PBE0-D3(BJ) predicts that the gas-phase reaction HCHO → CO + H2 (remark: not checked against measurements) has a molar enthalpy of reaction at 298 K of 31.3 kJ/mol and a ΔS_rxn (298 K, 1 bar) of 109 J/(mol K).
DFT-PBEsol predicts that Co at the Σ5 (210)[001] symmetric tilt grain boundary in fcc Ir (one solute atom per 0.83 nm²) (remark: the same calculation in r2SCAN missed its lab check) has an E_seg at the most favorable segregation site, relative to a substitutional site in bulk Ir (negative if bound) of -0.21 eV.
DFT (r2SCAN) gives bulk Ge (Fd-3m) containing Sn_Ge defects at a site fraction of 1.85% (8.1×10²⁰ cm⁻³) (periodic arrangement of neutral dopant atoms, cell size and shape as in the undoped r2SCAN bulk) an average linear lattice strain if the cell were allowed to relax of 0.303 % and a fractional lattice constant change divided by dopant number density of 3.75 Å3.
r2SCAN+rVV10//rev-vdW-DF2 gives the reaction CH2C* → CHC* + H* on Ni-terminated δ-Ni2Si(100) (axes b < a < c) (remark: the same calculation in rev-vdW-DF2 missed its lab check) an activation energy from the adsorbed reactant of 1.19 eV.
r2SCAN + Landauer transport predicts that the contact between (111)-oriented fcc Al and (110)-oriented CsCl-type RuAl (bottom-up, matched 13:7 in-plane cells, ≤ 1.2% lattice strain, aligned close-packed directions) (remark: this method missed its lab check on sharp joins of pure metals; an idealized interface; it has moments that may be an artifact) has a resistance-area product of 1.35 fΩ m², an electron reflection coefficient R (mean), bottom Al side incidence of 65.6 %, a ⟨R⟩ from the top RuAl side of 64.6 % and a specific Landauer conductance (per unit area) of 0.4828 ×10¹⁵ S/m².
B3LYP-D4/C-PCM with no outer waters gives [ScF3(H2O)3] in water (octahedral structure, 2S + 1 = 1) a bond distance between Sc and F of 1.938 Å and a scandium–water bond length of 2.267 Å.
r2SCAN+rVV10 predicts that wurtzite GaN with In on 8.33% of the cation sites ((0001) film at -3% biaxial strain, one quasi-random Ga44In4N48 cell) (remark: this method missed its lab check) has an ordinary component of the high-frequency dielectric tensor, E ⊥ c of 5.33 and an extraordinary component of the high-frequency dielectric tensor, E ∥ c of 5.77.
r2SCAN+rVV10 predicts that the etch step (*O)(*Si)(*SiF)SiF + HF(g) → (*O)(*Si)SiF2 + *SiHF (HF breaking the Si-Si dimer bond; O inserted in one of its back bonds) on Si(100)-(2×1), with one F on each dimer atom (1.18 nm² cell) (remark: not checked against measurements) has a reactant adsorption energy (negative if bound) of -0.40 eV and a ΔE (separated reactants → product) of -2.04 eV.
scalar-relativistic ωB97M-V predicts that a free pair of neutral nitrogen and technetium atoms (spin-polarized (unrestricted), lowest state found) (remark: unlike r2SCAN's) has an excess of α over β electrons at an interatomic distance of 0.15 Å of 0.00 and an excess of α over β electrons at an interatomic distance of 1 Å of 0.00.
r2SCAN+rVV10 predicts that ZrCl4 adsorbed on bare RuAl(110) (coverage 1.00 per nm², intact) has a q_ads (Bader, net) of -0.77 e and a Δφ upon adsorption of 0.13 eV.
DFT (r2SCAN) predicts that an additional iridium atom in the amorphous Si3N4 matrix (charge: +1, configurational average over supercells) (remark: a learned potential made the glass; the guest binds to a flaw of the glass in some cells) has a Bader charge of Ir at the start of migration of 0.10 e, a net spin moment at the start of migration of 0.5 μ_B, a nearest-neighbor distance of Ir in the initial state of migration of 2.03 Å and a glass strain energy at the initial minimum of the migration path of 2.46 eV.
LAK on r2SCAN geometries gives an O atom (neighbours Ga at 1.94 Å (which has 5 O), Zn at 1.99 Å (4 O), Zn at 2.11 Å (5 O), In at 2.13 Å (4 O); 3.24 Å from the defect) at an O vacancy (charge +1; the missing O was bonded to 3 In; nearest metals In at 1.9 Å, In at 2.1 Å, In at 2.7 Å, Zn at 3.2 Å and In at 3.6 Å) in a-In–Ga–Zn–O with cation ratio In:Ga:Zn = 3:1:1 (remark: a learned potential made the glass; this form is never the stable one in HSE06) a Ns↑ − Ns↓ in the atom's PAW sphere of 0.003 electrons and a l = 1 projected spin population in the atom's PAW augmentation sphere of 0.071 electrons.
transition-state theory on rev-vdW-DF2//r2SCAN+rVV10 predicts that the reaction HfCl4 → HfCl3* + Cl* at a full inhibitor layer of butanethiol (bound by BuSH → C4H9S* + ½ H2; 6.1 per nm²) on Cu(111) (clean surface) (1.48 nm² periodic slab, gas held at 10 Pa) (remark: not checked against measurements; a higher saddle may lie on the way; a product has no bond to the surface, and might desorb; an inhibitor lifts off the surface, over an unknown barrier; includes a rearrangement of the surface; the inhibitors move aside, over an unknown barrier; with estimated vibrations) has a common logarithm of the net per-site reaction rate in s⁻¹ at 150 °C, competition from other reactions ignored of -24.5, a common logarithm of the net per-site reaction rate in s⁻¹ at 250 °C, competition from other reactions ignored of -19.8 and a common logarithm of the net per-site reaction rate in s⁻¹ at 350 °C, competition from other reactions ignored of -16.6.
DFT-PBEsol predicts that Pb-doped, O-deficient anatase TiO2 (1 Pb_Ti + 1 V_O in 12 f.u.) (minimum-energy configuration among those examined, symmetry P1, at zero applied stress) (remark: not checked against measurements; the anatase cell is partly reconstructed) has an ω_min of the optical phonons at Γ (35-atom cell, nonanalytic term excluded) of 58 1/cm and a maximum zone-center optical frequency ω_max for the 35-atom cell excluding LO-TO splitting of 876 1/cm.
hybrid DFT (HSE06) predicts that incorporated water (one molecule, as H2O or two hydroxyls) in amorphous In-Ga-Zn-O with [In]:[Ga]:[Zn] = 1:3:6 (mean across sites adjacent to voids) (remark: a learned potential made the glass; not checked against measurements, and a related check on crystals missed) has an energy of the dissociated state (two OH groups) relative to the molecular state of -0.44 eV.
r2SCAN+rVV10 predicts that a free-standing (100) film of 6 cation layers cut from non-polar orthorhombic (Pbcn) HfO2 (indexed on a 4.9 × 5.7 × 5.2 Å cell, with 1 H2O taken up on each face per 30 Å² cell) (remark: not checked against measurements) has an interlayer spacing between cation layers 1 and 2 (numbered from the surface, averaged over both faces) of 2.455 Å, an interlayer spacing between cation layers 2 and 3 (numbered from the surface, averaged over both faces) of 2.449 Å and an interlayer spacing between cation layers 3 and 4 (numbered from the surface, averaged over both faces) of 2.446 Å.